Compound, Case, Theory, Remark, Result
bare W(110) surface, "Hf(NO3)4 adsorbed on a full inhibitor layer of aniline (bound by aniline → C6H6N* + ½ H2; 2.7 per nm²), 1.48 nm² supercell", r²SCAN+rVV10, "the adsorbed precursor is ionized, so this holds only at about one per cell", "smallest separation between an O atom of the molecule and an H atom of an inhibitor 2.20 Å; z(Hf, precursor) − z(top heavy atom, undisturbed layer) 1.3 Å; net Bader charge of the adsorbed molecule -0.59 e"
bare Ru(0001), "tricarbonyl(trimethylenemethane)ruthenium adsorbed on a full inhibitor layer of 1-octanethiol (bound by OctSH → C8H17S* + ½ H2; 5.7 per nm²), 1.57 nm² cell", r²SCAN+rVV10, -, "smallest separation between an O atom of the molecule and an H atom of an inhibitor 2.63 Å; z(Ru, precursor) − z(top heavy atom, undisturbed layer) 3.8 Å; net Bader charge of the adsorbed molecule -0.02 e"
clean TiN(100), "bis(acetylacetonato)dioxomolybdenum adsorbed on a full inhibitor layer of butanethiol (bound by BuSH → C4H9S* + ½ H2; 5.6 per nm²), 1.78 nm² supercell", r²SCAN+rVV10, its electronic state is in doubt; the reference layer relaxed to a lower form, "smallest separation between an O atom of the molecule and an H atom of an inhibitor 2.41 Å; z(Mo, precursor) − z(top heavy atom, undisturbed layer) 2.9 Å; net Bader charge of the adsorbed molecule -0.01 e"